Q: What does SevenNet-l3i5 (machine-learned potential) give for Mg2Na2CS (#99)?
A: The elastic tensor component C11 is 84.90 GPa, the elastic tensor component C12 is -5.07 GPa, the elastic tensor component C13 is 0.88 GPa, the elastic tensor component C33 is 42.83 GPa and the elastic tensor component C44 is -30.65 GPa.